DFT results

formula  space group  functional  result
La4Ti9Si4O30  C2/m  r2SCAN+U  n(Si 3p) per atom summed over filled states 0.9; occupied Si 3p band center relative to the Fermi level -7.50 eV; n(O 2p) per atom summed over filled states 5.0; occupied O 2p band center relative to the Fermi level -5.49 eV
bismuth titanate (Bi4Ti3O12)  Cc, #9  r2SCAN shifted to the HSE06 gap  optical absorption edge at 1 μm⁻¹ (direct transitions only) 4.13 eV; computed onset energy in excess of the band gap E_g 0.35 eV; optical absorption edge at 10 μm⁻¹ (direct transitions only) 4.52 eV; direct absorption coefficient at 589 nm 0.00 per μm; maximum theoretical PV efficiency for a 0.5-micrometer-thick absorber (direct absorption only) 0.0 %